Relaxed structures from a DFT study of these cases:
- an O vacancy with added F near the interface of monoclinic HfO2(001) on amorphous SiO2
- an O vacancy near the interface of monoclinic HfO2(001) on amorphous SiO2

They can include metastable forms and reference structures, such as a clean host or a free molecule. Learned potentials proposed many of the starting structures, and made any amorphous part.

A periodic cell (FHf50O177Si39, net moment 1 μB), relaxed in r2SCAN:
267
Lattice="11.4649 0 0 0.1224 11.5557 0 0 0 26.6217" pbc="T T T"
O 0.532 4.096 0.05
O 10.489 1.853 0.103
O 2.875 8.657 0.087
O 7.934 8.85 0.112
O 3.445 11.333 0.084
O 1.169 6.743 0.197
O 6.15 4.176 0.3
O 2.773 2.309 0.508
O 9.642 5.311 0.531
O 0.583 9.324 0.512
O 7.447 0.267 0.625
Hf 5.673 11.418 0.693
O 5.455 7.024 0.759
Hf 3.542 6.795 0.947
Hf 9.991 9.032 0.979
Hf 0.776 2.25 1.223
Hf 7.755 4.507 1.243
Hf 9.12 0.802 1.404
Hf 4.725 3.207 1.385
Hf 2.405 10.115 1.548
Hf 0.131 5.599 1.583
O 3.606 4.911 1.741
Hf 6.822 8 1.682
O 1.186 0.329 1.77
O 8.308 2.704 1.808
O 5.856 9.741 1.888
O 10.627 7.369 1.999
O 5.473 1.463 2.363
O 10.13 10.705 2.399
O 0.911 3.79 2.542
O 7.75 6.179 2.468
O 3.292 8.372 2.561
O 10.812 1.765 2.741
O 8.613 8.686 2.724
O 6.295 4.038 2.824
O 1.681 6.294 2.807
O 3.862 10.987 2.768
O 3.547 2.874 3.23
O 10.332 5.136 3.239
O 8.144 0.577 3.289
O 1.252 9.757 3.273
O 5.894 7.599 3.502
Hf 0.214 0.022 3.655
Hf 7.145 2.313 3.691
Hf 2.619 4.639 3.692
Hf 9.494 6.989 3.716
Hf 4.838 9.369 3.746
Hf 3.976 1.073 4.028
Hf 1.774 7.951 4.125
Hf 8.669 10.318 4.101
Hf 10.857 3.371 4.16
Hf 6.323 5.704 4.179
O 1.938 0.812 4.4
O 8.854 3.057 4.509
O 4.323 5.413 4.464
O 6.655 10.053 4.455
O 11.228 7.584 4.556
O 5.87 1.333 5.038
O 10.551 10.569 5.047
O 1.312 3.656 5.098
O 8.228 5.944 5.128
O 3.649 8.268 5.152
O 11.151 1.486 5.339
O 4.374 10.746 5.344
O 6.603 3.799 5.39
O 2.059 6.095 5.397
O 8.948 8.403 5.375
O 3.599 2.061 5.904
O 1.366 8.982 5.924
O 8.284 11.311 5.936
O 10.499 4.387 5.974
O 5.959 6.602 6.059
Hf 1.594 1.761 6.284
Hf 10.851 8.636 6.342
Hf 6.282 10.974 6.3
Hf 8.48 4.072 6.361
Hf 3.924 6.375 6.366
Hf 9.908 0.436 6.714
Hf 5.324 2.762 6.718
Hf 3.108 9.68 6.739
Hf 0.78 5.081 6.785
Hf 7.701 7.358 6.8
O 2.133 11.47 7.03
O 8.968 2.251 7.136
O 4.369 4.545 7.125
O 6.713 9.133 7.093
O 11.301 6.862 7.217
O 10.884 10.294 7.645
O 6.222 1.061 7.665
O 1.657 3.369 7.711
O 8.581 5.661 7.795
O 4.006 7.977 7.753
O 4.784 10.54 7.931
O 0.101 1.316 7.955
O 7.016 3.641 8.007
O 2.449 5.94 8.003
O 9.353 8.212 8.034
O 8.839 0.102 8.534
O 4.286 2.446 8.542
O 2.018 9.347 8.506
O 11.171 4.729 8.647
O 6.674 7.049 8.699
Hf 7.909 1.89 8.911
Hf 5.663 8.822 8.948
Hf 1.091 11.141 8.875
Hf 3.338 4.229 8.96
Hf 10.229 6.529 9.068
Hf 4.713 0.612 9.294
Hf 0.173 2.91 9.384
Hf 2.51 7.584 9.424
Hf 9.386 9.848 9.355
Hf 7.097 5.22 9.473
O 2.715 0.28 9.659
O 7.398 9.553 9.718
O 5.089 4.898 9.846
O 9.651 2.458 9.874
O 0.51 7.171 9.877
O 11.27 10.133 10.205
O 6.606 0.843 10.263
O 2.049 3.195 10.293
O 4.423 7.79 10.378
O 7.343 3.292 10.549
O 8.989 5.395 10.458
O 5.15 10.259 10.515
O 0.471 1 10.554
O 2.756 5.744 10.554
O 9.672 7.924 10.737
O 4.331 1.629 11.09
O 2.107 8.816 11.126
O 8.977 10.942 11.154
O 11.304 3.848 11.321
Hf 2.328 1.19 11.544
O 6.717 6.055 11.525
Hf 9.253 3.611 11.598
Hf 7.059 10.463 11.596
Hf 4.643 5.819 11.655
Hf 0.127 8.251 11.689
Hf 6.147 2.2 11.819
Hf 10.769 11.52 11.837
Hf 1.711 4.611 11.915
Hf 3.877 9.422 11.89
Hf 8.376 7.019 12.316
O 7.487 8.727 12.348
O 3.036 11.108 12.333
O 5.056 3.808 12.624
O 1.415 6.84 12.612
O 11.015 9.816 12.717
O 9.66 1.619 12.814
O 7.21 0.654 12.89
O 2.529 2.848 12.873
O 3.981 7.683 13.018
O 0.718 0.643 13.147
O 7.648 3.054 13.054
O 5.47 10.453 13.097
O 9.411 4.842 13.171
O 10.484 7.051 13.157
O 3.213 5.37 13.323
O 4.753 1.514 13.642
Si 3.986 3.016 13.582
Si 2.687 6.884 13.614
Si 8.266 1.68 13.655
F 0.453 4.798 13.737
Si 10.513 5.649 13.99
O 1.601 9.811 14.285
Si 5.158 11.531 14.263
O 8.162 6.896 14.351
Si 0.854 11.287 14.47
O 3.818 3.435 15.093
O 2.263 7.389 15.1
O 3.95 10.925 15.116
O 10.804 11.048 15.056
O 8.203 1.648 15.281
O 6.15 0.191 15.403
O 8.936 9.151 15.531
O 10.534 5.432 15.581
Si 1.577 8.79 15.557
O 1.564 0.414 15.706
Si 8.246 7.677 15.742
O 11.48 8.636 15.933
Si 10.334 9.8 15.991
Si 6.887 1.35 16.237
Si 2.911 11.091 16.326
O 5.984 2.702 16.417
O 6.779 7.835 16.379
Si 4.591 3.549 16.491
O 4.77 5.135 16.738
O 2.388 9.589 16.727
O 9.067 6.933 16.964
Si 10.303 5.914 17.121
O 10.227 10.356 17.489
O 3.445 0.306 17.573
O 3.546 2.967 17.567
O 0.184 6.642 17.637
O 4.592 7.689 17.634
O 7.207 0.765 17.712
Si 6.104 8.295 17.76
Si 4.224 6.125 17.905
O 6.34 9.881 17.861
O 2.645 5.977 18.126
O 10.052 4.733 18.242
Si 3.095 1.667 18.394
O 1.515 1.67 18.701
Si 7.043 11.06 18.722
Si 1.255 6.388 18.816
Si 10.079 10.58 19.069
O 5.019 5.628 19.222
O 6.685 7.667 19.153
O 8.481 10.666 19.381
O 10.747 0.369 19.48
O 3.988 1.704 19.72
Si 10.744 4.399 19.709
O 1.431 7.729 19.679
O 0.69 5.197 19.753
Si 0.399 1.466 19.863
O 10.795 9.361 19.871
O 5.955 11.352 19.882
O 11.043 2.844 19.974
Si 6.17 6.411 20.034
O 7.417 5.443 20.322
Si 0.769 8.936 20.499
O 1.839 10.164 20.467
Si 4.846 0.769 20.709
O 9.826 4.867 20.959
O 1.204 1.03 21.224
O 5.88 1.705 21.513
O 5.476 6.81 21.455
Si 8.35 5.018 21.572
Si 2.215 11.264 21.614
O 3.826 11.552 21.599
O 5.235 4.187 21.971
O 0.554 8.509 22.05
O 7.768 3.6 22.167
Si 6.265 3 22.377
Si 5.041 5.694 22.548
O 8.305 6.203 22.701
O 1.718 10.63 23.043
O 3.548 5.829 23.089
Si 0.745 9.352 23.417
O 6.004 5.829 23.841
O 6.061 2.482 23.906
Si 7.39 6.612 23.997
O 10.771 9.826 23.954
O 10.115 0.715 24.33
O 7.101 8.173 24.26
O 11.241 2.994 24.411
O 1.704 4.703 24.356
O 8.271 10.418 24.499
O 3.527 1.443 24.584
Si 3.219 5.191 24.553
O 1.331 8.413 24.593
O 10.7 5.508 24.756
Si 9.797 10.778 24.805
Si 4.805 2.442 24.902
O 4.137 3.902 24.929
Si 0.33 4.371 25.062
Si 11.086 1.622 25.204
O 8.136 6.032 25.32
Si 7.263 9.422 25.301
O 1.12 1.071 25.662
O 3.454 6.244 25.698
O 5.933 10.21 25.722
Si 9.682 6.225 25.781
Si 2.753 1.103 25.973
O 10.134 7.737 26.001
Si 1.375 8.229 26.193
O 5.213 1.842 26.372
O 9.967 10.78 26.423

A periodic cell (FHf50O177Si39, charge +1), relaxed in r2SCAN:
267
Lattice="11.4649 0 0 0.1224 11.5557 0 0 0 26.6217" pbc="T T T"
O 0.525 4.086 0.041
O 10.467 1.85 0.093
O 2.871 8.647 0.08
O 7.923 8.856 0.116
O 3.424 11.319 0.089
O 1.179 6.727 0.213
O 6.096 4.163 0.29
O 2.752 2.294 0.499
O 0.572 9.305 0.504
O 7.432 0.266 0.608
O 9.635 5.286 0.554
O 5.464 7.014 0.728
Hf 5.66 11.412 0.658
Hf 3.553 6.783 0.902
Hf 9.975 9.024 0.967
Hf 0.754 2.24 1.21
Hf 7.711 4.508 1.218
Hf 9.099 0.804 1.39
Hf 4.679 3.193 1.368
Hf 2.381 10.099 1.542
Hf 0.113 5.586 1.579
O 3.572 4.916 1.743
Hf 6.802 8.008 1.674
O 1.161 0.318 1.772
O 8.27 2.706 1.797
O 5.816 9.741 1.879
O 10.61 7.363 2.001
O 5.438 1.457 2.355
O 10.099 10.703 2.394
O 0.882 3.776 2.539
O 7.721 6.175 2.456
O 3.258 8.352 2.559
O 10.782 1.757 2.735
O 8.589 8.682 2.719
O 6.261 4.039 2.813
O 3.815 10.971 2.788
O 1.625 6.274 2.85
O 3.505 2.861 3.22
O 10.306 5.129 3.244
O 8.107 0.573 3.276
O 1.214 9.742 3.269
O 5.855 7.589 3.487
Hf 0.182 0.009 3.642
Hf 7.107 2.308 3.669
Hf 2.59 4.63 3.69
Hf 9.467 6.979 3.699
Hf 4.8 9.358 3.74
Hf 3.939 1.064 4.017
Hf 10.825 3.364 4.144
Hf 1.74 7.941 4.121
Hf 8.633 10.317 4.085
Hf 6.287 5.7 4.16
O 1.9 0.801 4.408
O 8.819 3.05 4.503
O 4.289 5.402 4.478
O 6.619 10.043 4.456
O 11.193 7.576 4.566
O 5.829 1.327 5.031
O 10.511 10.56 5.044
O 1.274 3.649 5.102
O 8.187 5.939 5.115
O 3.613 8.259 5.159
O 11.112 1.48 5.34
O 6.561 3.794 5.385
O 2.032 6.088 5.434
O 8.908 8.4 5.366
O 4.337 10.734 5.354
O 3.557 2.062 5.9
O 1.329 8.986 5.926
O 8.244 11.316 5.926
O 10.464 4.388 5.968
O 5.923 6.608 6.05
Hf 1.556 1.751 6.276
Hf 8.443 4.069 6.335
Hf 10.812 8.645 6.324
Hf 6.244 10.976 6.289
Hf 3.898 6.368 6.373
Hf 9.863 0.44 6.699
Hf 5.277 2.76 6.704
Hf 3.071 9.668 6.735
Hf 0.743 5.068 6.775
Hf 7.665 7.362 6.774
O 2.094 11.46 7.042
O 8.924 2.254 7.14
O 4.324 4.543 7.145
O 6.683 9.142 7.11
O 11.282 6.867 7.225
O 10.839 10.304 7.642
O 6.171 1.066 7.663
O 1.613 3.365 7.722
O 8.539 5.666 7.773
O 3.965 7.971 7.768
O 4.743 10.535 7.942
O 0.054 1.318 7.959
O 6.968 3.644 8.002
O 9.319 8.217 8.014
O 2.409 5.927 8.065
O 8.78 0.108 8.53
O 4.228 2.438 8.538
O 1.974 9.318 8.524
O 11.109 4.719 8.636
O 6.622 7.042 8.682
Hf 7.859 1.894 8.905
Hf 5.625 8.818 8.938
Hf 1.048 11.135 8.868
Hf 3.273 4.209 8.971
Hf 10.203 6.529 9.02
Hf 4.663 0.61 9.286
Hf 9.345 9.86 9.333
Hf 0.106 2.905 9.377
Hf 7.039 5.215 9.421
Hf 2.46 7.572 9.438
O 2.66 0.277 9.67
O 7.364 9.513 9.754
O 9.582 2.488 9.883
O 5.034 4.907 9.867
O 0.486 7.117 9.92
O 11.224 10.135 10.199
O 6.546 0.847 10.267
O 1.948 3.223 10.334
O 8.9 5.455 10.433
O 4.381 7.731 10.394
O 5.107 10.224 10.525
O 0.412 1.012 10.551
O 7.28 3.318 10.557
O 2.764 5.592 10.683
O 9.632 7.957 10.672
O 4.262 1.656 11.068
O 2.082 8.817 11.137
O 8.935 10.946 11.15
O 11.19 3.901 11.324
Hf 2.269 1.213 11.535
O 6.648 6.144 11.512
Hf 9.148 3.633 11.621
Hf 4.659 5.907 11.649
Hf 7.04 10.423 11.622
Hf 0.108 8.275 11.693
Hf 6.078 2.19 11.807
Hf 10.72 11.54 11.836
Hf 3.833 9.451 11.913
Hf 1.488 4.633 12.021
Hf 8.45 7.033 12.131
O 3 11.135 12.33
O 7.521 8.709 12.438
O 4.947 3.864 12.523
O 1.396 6.842 12.618
O 10.997 9.847 12.709
O 9.602 1.671 12.79
O 7.172 0.652 12.879
O 2.449 2.92 12.858
O 10.429 7.115 13.042
O 3.966 7.659 13.005
O 0.687 0.668 13.14
O 7.562 3.056 13.068
O 9.174 5.022 13.075
O 5.436 10.48 13.088
O 3.165 5.347 13.343
O 4.718 1.579 13.587
Si 3.921 3.094 13.559
Si 2.665 6.87 13.626
Si 8.212 1.685 13.651
F 0.153 4.924 13.657
Si 10.091 5.871 14.133
Si 5.005 0.035 14.235
O 1.584 9.821 14.278
Si 0.841 11.304 14.464
O 8.644 6.811 14.594
O 10.791 11.064 15.041
O 3.793 3.419 15.093
O 2.269 7.41 15.099
O 3.907 10.998 15.068
O 8.191 1.649 15.271
O 6.115 0.235 15.377
O 10.472 5.361 15.647
Si 1.594 8.812 15.567
O 1.536 0.426 15.71
O 8.966 9.205 15.722
Si 8.455 7.676 15.96
O 11.506 8.675 15.989
Si 10.39 9.873 16.073
Si 6.875 1.363 16.234
Si 2.909 11.13 16.317
O 5.981 2.718 16.407
O 6.926 7.7 16.441
Si 4.581 3.55 16.489
O 4.763 5.14 16.685
O 2.435 9.612 16.709
Si 10.428 5.854 17.204
O 9.283 7.002 17.192
O 10.384 10.506 17.538
O 3.468 0.335 17.55
O 3.557 2.982 17.589
O 0.396 6.494 17.578
O 4.694 7.668 17.635
O 7.208 0.764 17.693
Si 6.206 8.26 17.781
O 6.448 9.848 17.808
Si 4.341 6.102 17.921
O 2.799 5.95 18.297
Si 3.13 1.671 18.418
O 10.152 4.724 18.362
Si 7.089 11.045 18.699
O 1.559 1.651 18.76
Si 1.366 6.378 18.864
O 5.247 5.561 19.141
Si 10.144 10.646 19.121
O 6.769 7.69 19.203
O 8.534 10.694 19.36
O 10.776 0.423 19.619
O 1.461 7.784 19.626
O 4.054 1.681 19.723
Si 10.843 4.425 19.837
O 5.984 11.301 19.849
O 0.764 5.264 19.867
O 10.834 9.398 19.891
Si 0.477 1.483 19.962
Si 6.286 6.394 20.046
O 11.175 2.882 20.106
O 7.545 5.468 20.381
Si 0.812 8.96 20.498
O 1.887 10.183 20.486
Si 4.913 0.736 20.704
O 9.916 4.864 21.089
O 1.302 1.038 21.303
O 5.494 6.757 21.424
O 5.973 1.664 21.488
O 3.906 11.527 21.617
Si 8.422 5.006 21.656
Si 2.293 11.25 21.654
O 5.267 4.14 21.939
O 0.6 8.504 22.041
O 7.803 3.588 22.212
Si 6.302 2.966 22.37
Si 5.053 5.644 22.517
O 8.341 6.179 22.794
O 3.554 5.779 23.044
O 1.789 10.594 23.072
Si 0.78 9.334 23.417
O 5.995 5.783 23.829
O 6.04 2.447 23.892
O 10.809 9.83 23.95
Si 7.367 6.573 24.045
O 10.094 0.705 24.322
O 1.674 4.732 24.339
O 7.071 8.134 24.291
O 11.243 2.979 24.4
Si 3.205 5.173 24.516
O 8.285 10.369 24.476
O 3.501 1.41 24.574
O 1.327 8.369 24.592
O 10.654 5.478 24.764
Si 9.805 10.758 24.79
Si 4.778 2.415 24.879
O 4.099 3.87 24.903
Si 0.313 4.363 25.053
Si 11.069 1.611 25.193
Si 7.26 9.406 25.291
O 8.084 6 25.396
O 1.096 1.052 25.667
O 3.461 6.227 25.661
O 5.932 10.208 25.7
Si 9.652 6.197 25.801
Si 2.73 1.082 25.965
O 10.108 7.71 26.008
Si 1.37 8.209 26.191
O 5.184 1.825 26.357
O 9.961 10.767 26.412

A periodic cell (FHf50O177Si39, charge +1), relaxed in r2SCAN:
267
Lattice="11.4649 0 0 0.1224 11.5557 0 0 0 26.6217" pbc="T T T"
O 0.533 4.084 0.046
O 10.482 1.847 0.099
O 2.881 8.645 0.087
O 7.936 8.849 0.117
O 3.439 11.319 0.089
O 1.178 6.733 0.205
O 6.129 4.162 0.295
O 2.771 2.294 0.508
O 9.646 5.294 0.546
O 0.586 9.31 0.508
O 7.445 0.262 0.619
O 5.469 7.011 0.748
Hf 5.672 11.408 0.672
Hf 3.557 6.784 0.928
Hf 9.993 9.021 0.971
Hf 0.772 2.238 1.213
Hf 7.741 4.501 1.227
Hf 9.117 0.794 1.393
Hf 4.708 3.194 1.373
Hf 2.4 10.1 1.543
Hf 0.131 5.587 1.578
O 3.597 4.907 1.748
Hf 6.823 7.998 1.677
O 1.181 0.315 1.774
O 8.296 2.698 1.804
O 5.846 9.734 1.888
O 10.631 7.361 2.006
O 5.465 1.456 2.362
O 10.124 10.697 2.401
O 0.907 3.777 2.541
O 7.746 6.17 2.464
O 3.284 8.357 2.565
O 10.806 1.755 2.739
O 8.612 8.676 2.727
O 6.287 4.034 2.818
O 1.662 6.278 2.833
O 3.848 10.972 2.778
O 3.535 2.86 3.229
O 10.329 5.124 3.243
O 8.135 0.565 3.283
O 1.242 9.741 3.276
O 5.885 7.587 3.497
Hf 0.206 0.007 3.646
Hf 7.137 2.303 3.672
Hf 2.615 4.626 3.689
Hf 9.493 6.975 3.706
Hf 4.829 9.355 3.739
Hf 3.969 1.06 4.017
Hf 10.855 3.359 4.146
Hf 1.766 7.938 4.123
Hf 8.664 10.31 4.09
Hf 6.316 5.695 4.165
O 1.931 0.797 4.406
O 8.85 3.044 4.506
O 4.317 5.403 4.474
O 6.649 10.037 4.458
O 11.222 7.567 4.571
O 5.861 1.319 5.034
O 10.542 10.553 5.049
O 1.304 3.641 5.102
O 8.218 5.931 5.123
O 3.643 8.252 5.16
O 11.142 1.472 5.341
O 4.365 10.729 5.349
O 6.594 3.785 5.384
O 2.057 6.082 5.424
O 8.942 8.391 5.382
O 3.591 2.051 5.905
O 1.36 8.972 5.934
O 8.275 11.306 5.933
O 10.495 4.381 5.972
O 5.956 6.598 6.059
Hf 1.588 1.744 6.273
Hf 8.477 4.06 6.338
Hf 10.846 8.625 6.339
Hf 6.276 10.964 6.289
Hf 3.926 6.368 6.365
Hf 9.898 0.423 6.701
Hf 5.319 2.746 6.699
Hf 3.103 9.663 6.735
Hf 0.77 5.067 6.779
Hf 7.699 7.35 6.785
O 2.122 11.45 7.04
O 8.962 2.241 7.139
O 4.366 4.536 7.132
O 6.712 9.127 7.107
O 11.304 6.854 7.239
O 10.874 10.287 7.649
O 6.212 1.055 7.662
O 1.651 3.359 7.719
O 8.576 5.653 7.784
O 3.999 7.965 7.769
O 4.776 10.528 7.934
O 0.09 1.309 7.957
O 7.01 3.634 7.996
O 2.447 5.926 8.045
O 9.349 8.199 8.047
O 8.825 0.092 8.534
O 4.275 2.432 8.537
O 2.011 9.314 8.527
O 11.15 4.708 8.646
O 6.665 7.034 8.698
Hf 7.899 1.876 8.899
Hf 3.334 4.209 8.941
Hf 5.663 8.808 8.937
Hf 1.075 11.124 8.87
Hf 10.225 6.515 9.066
Hf 4.692 0.598 9.279
Hf 0.151 2.891 9.367
Hf 7.102 5.201 9.423
Hf 2.493 7.568 9.435
Hf 9.376 9.844 9.352
O 2.691 0.269 9.663
O 7.39 9.534 9.736
O 9.634 2.463 9.883
O 5.095 4.9 9.866
O 0.525 7.108 9.913
O 11.26 10.122 10.21
O 6.576 0.833 10.259
O 2.013 3.205 10.312
O 8.949 5.391 10.44
O 4.423 7.723 10.4
O 7.318 3.29 10.538
O 5.123 10.222 10.513
O 0.446 1.001 10.555
O 2.829 5.584 10.631
O 9.681 7.913 10.752
O 4.297 1.621 11.073
O 2.107 8.793 11.143
O 8.961 10.949 11.149
O 11.259 3.902 11.327
Hf 2.304 1.183 11.535
Hf 9.193 3.615 11.596
Hf 4.717 5.906 11.64
O 6.703 6.123 11.558
Hf 7.047 10.466 11.597
Hf 0.121 8.248 11.699
Hf 6.11 2.189 11.797
Hf 10.746 11.523 11.843
Hf 1.6 4.582 11.929
Hf 3.864 9.436 11.911
Hf 8.398 7.056 12.343
O 3.007 11.107 12.332
O 7.497 8.753 12.394
O 4.98 3.847 12.502
O 1.413 6.776 12.57
O 10.992 9.814 12.71
O 9.627 1.651 12.797
O 2.494 2.893 12.844
O 7.19 0.666 12.877
O 7.594 3.067 13.045
O 3.978 7.654 13.005
O 0.701 0.649 13.147
O 9.358 4.88 13.147
O 5.444 10.491 13.083
O 10.496 7.062 13.178
O 3.216 5.335 13.291
O 4.736 1.574 13.602
Si 8.235 1.698 13.65
Si 3.961 3.087 13.552
Si 2.678 6.844 13.59
F 0.386 4.795 13.737
Si 10.441 5.664 14.021
Si 5.013 0.027 14.245
O 1.584 9.806 14.263
O 8.219 6.903 14.381
Si 0.835 11.283 14.469
O 10.781 11.045 15.036
O 3.835 3.477 15.068
O 2.233 7.373 15.054
O 3.916 10.986 15.079
O 8.19 1.666 15.27
O 6.127 0.231 15.381
Si 1.571 8.782 15.537
O 10.482 5.399 15.6
O 8.926 9.168 15.57
O 1.53 0.396 15.719
Si 8.263 7.686 15.783
O 11.479 8.646 15.934
Si 10.334 9.814 16.008
Si 6.877 1.368 16.236
Si 2.901 11.09 16.319
O 5.98 2.721 16.412
O 6.784 7.809 16.393
Si 4.583 3.558 16.49
O 4.763 5.139 16.748
O 2.416 9.568 16.686
O 9.093 6.953 16.999
Si 10.304 5.903 17.148
O 3.523 2.947 17.529
O 10.262 10.388 17.497
O 3.433 0.292 17.57
O 0.218 6.603 17.607
O 4.597 7.689 17.648
O 7.198 0.767 17.698
Si 6.109 8.294 17.771
O 6.348 9.881 17.84
Si 4.239 6.125 17.929
O 2.664 5.966 18.162
O 10.047 4.74 18.277
Si 3.088 1.659 18.388
O 1.512 1.658 18.707
Si 7.04 11.06 18.711
Si 1.263 6.387 18.821
Si 10.082 10.595 19.079
O 5.056 5.625 19.228
O 6.694 7.682 19.169
O 8.48 10.671 19.365
O 10.738 0.382 19.508
O 3.998 1.708 19.701
Si 10.752 4.406 19.742
O 1.42 7.748 19.652
O 0.69 5.217 19.774
Si 0.403 1.469 19.881
O 10.787 9.37 19.878
O 5.949 11.346 19.866
O 11.062 2.853 19.994
Si 6.193 6.419 20.05
O 7.445 5.462 20.343
Si 0.765 8.943 20.496
O 1.835 10.17 20.466
Si 4.848 0.769 20.697
O 9.841 4.863 20.998
O 1.211 1.033 21.239
O 5.887 1.7 21.497
O 5.487 6.81 21.467
O 3.707 0 21.59
Si 8.361 5.012 21.598
Si 2.22 11.263 21.617
O 5.24 4.181 21.964
O 0.561 8.503 22.045
O 7.77 3.591 22.173
Si 6.266 2.991 22.369
Si 5.043 5.685 22.547
O 8.312 6.182 22.742
O 1.728 10.62 23.046
O 3.547 5.816 23.08
Si 0.754 9.341 23.414
O 6.049 2.468 23.897
O 5.995 5.809 23.854
Si 7.38 6.587 24.023
O 10.782 9.812 23.963
O 10.113 0.702 24.327
O 1.691 4.713 24.35
O 7.098 8.15 24.277
O 11.246 2.981 24.406
Si 3.212 5.178 24.541
O 8.276 10.399 24.496
O 3.517 1.421 24.58
O 1.338 8.395 24.59
O 10.68 5.487 24.76
Si 9.802 10.764 24.802
Si 4.793 2.425 24.89
O 4.117 3.881 24.925
Si 0.324 4.361 25.057
Si 11.083 1.611 25.198
Si 7.267 9.409 25.298
O 8.114 6.011 25.361
O 1.113 1.06 25.673
O 3.459 6.228 25.69
O 5.934 10.197 25.717
Si 9.671 6.205 25.791
Si 2.748 1.087 25.971
O 10.128 7.716 26.01
Si 1.381 8.215 26.188
O 5.203 1.826 26.364
O 9.967 10.771 26.424
